Computed values

| Crystal | Case | Functional | Remark | Result |
|---|---|---|---|---|
| hydroxylated wurtzite ZnO(0001), with 5.6 bridging OH per nm² | O atom (in HOZn; bonded to H and Zn, and to Zn of the surface; accepting an H bond from O) of the adsorbed product of the step O-ZnEt* + H2O → O-Zn(OH)* + C2H6 (earlier: ZnEt2 binds at O-H and loses Et as C2H6), coverage 0.92 per nm² | r2SCAN ΔSCF on r2SCAN+rVV10 geometries | its lab check passed, but had no case like this; the slab has an unscreened polarization field; the product may have lower forms | screening component of the substrate-referenced oxygen 1s binding-energy shift 1.10 eV |
| low quartz (SiO$_2$) | complex of a Si vacancy and F replacing O, charge +1, atom: O with 2 O at 1.42 to 1.49 Å, part of the defect | r2SCAN ΔSCF | such values missed their lab check | final-state term of the O 1s CLS (referenced to the defect-free bulk) -0.71 eV |
| amorphous Al$_2$O$_3$ film on amorphous SiO$_2$ | O atom (bonded to 1 Si at 1.61 Å and 1 Al at 1.72 Å with an angle of 122°; 4.0 Å from the defect's centre; 0.8 Å into the amorphous SiO2 from the interface) at interstitial H (charge -1; 0.3 Å into the amorphous SiO2 from the interface) in a stack | PBEsol ΔSCF on HSE06 geometries | atoms' shifts narrowly missed their lab check; one small model of the interface; includes a wider rearrangement of the stack; atoms move off their sites; includes this model's interface dipole | core-hole relaxation contribution to the O 1s chemical shift vs. the defect-free a-Al$_2$O$_3$ interior average 0.30 eV |
| nitrided SiO2 on the polar faces of 4H-SiC | O atom (bonded to 3 Si at 1.82 to 1.86 Å; 4.2 Å from the defect's centre; 1.0 Å into the amorphous SiO2 from the interface at the Si face (0001) of 4H-SiC) at an O vacancy (charge +2; 3.0 Å into the amorphous SiO2 from the interface at the Si face (0001) of 4H-SiC) in a stack | PBEsol ΔSCF on HSE06 geometries | atoms' shifts narrowly missed their lab check; one small model of the interface | final-state (screening) contribution to the O 1s binding energy shift relative to the same atom in the defect-free structure -0.42 eV |
| amorphous SiO$_2$ with an orthorhombic Hf$_{0.5}$Zr$_{0.5}$O$_2$(100) overlayer | O atom (bonded to 3 Si at 1.80 to 1.86 Å; 4.7 Å from the defect's centre; 4.7 Å into the amorphous SiO2 from the interface) at an O vacancy (charge +2; 4.6 Å into the amorphous SiO2 from the interface) in a stack | PBEsol ΔSCF on HSE06 geometries | atoms' shifts narrowly missed their lab check; one small model of the interface; the alloy is an ordered stand-in; atoms move off their sites; includes this model's interface dipole | core-hole screening contribution to the O 1s BE shift, referenced to the average over interior sites of defect-free o-Hf$_{0.5}$Zr$_{0.5}$O$_2$ 1.10 eV |
| Al$_2$O$_3$ on In$_{0.5}$Ga$_{0.5}$As(001) (cation-term.) | O atom (bonded to 3 Al at 1.77 to 1.92 Å; 5.5 Å from the defect's centre; 5.2 Å into the amorphous Al2O3 from the interface) at an O vacancy (charge 0; 5.8 Å into the amorphous Al2O3 from the interface) in a stack | PBEsol ΔSCF on HSE06 geometries | atoms' shifts narrowly missed their lab check; one small model of the interface; the alloy is an ordered stand-in | core-hole relaxation contribution to the O 1s chemical shift vs. the defect-free a-Al$_2$O$_3$ interior average -0.18 eV |
| Al$_2$O$_3$ on (0001) Al$_{0.25}$Ga$_{0.75}$N | O atom (bonded to 3 Ga at 1.92 to 2.23 Å and 1 Al at 1.94 Å; 0.1 Å from the defect's centre; 1.4 Å into the Al0.25Ga0.75N from the interface at the Ga face (0001) of Al0.25Ga0.75N) at an N vacancy (charge +3; 1.5 Å into the Al0.25Ga0.75N from the interface at the Ga face (0001) of Al0.25Ga0.75N) in a stack | PBEsol ΔSCF on HSE06 geometries | atoms' shifts narrowly missed their lab check; one small model of the interface; the glass has partly ordered; includes a wider rearrangement of the stack; atoms move off their sites | final-state (screening) contribution to the O 1s binding energy shift relative to the same atom in the defect-free structure -0.78 eV |
| amorphous Al$_2$O$_3$ film on amorphous InGaZnO$_4$ | O atom (bonded to 3 Al at 1.80 to 1.98 Å; 4.7 Å from the defect's centre; 1.2 Å into the amorphous Al2O3 from the interface) at an O vacancy (charge +2; 2.0 Å into the amorphous Al2O3 from the interface) in a stack | PBEsol ΔSCF on HSE06 geometries | atoms' shifts narrowly missed their lab check; one small model of the interface; includes a wider rearrangement of the stack; the band offset between the layers probably has the wrong sign | core-hole relaxation contribution to the O 1s chemical shift vs. the defect-free a-InGaZnO$_4$ interior average 1.17 eV |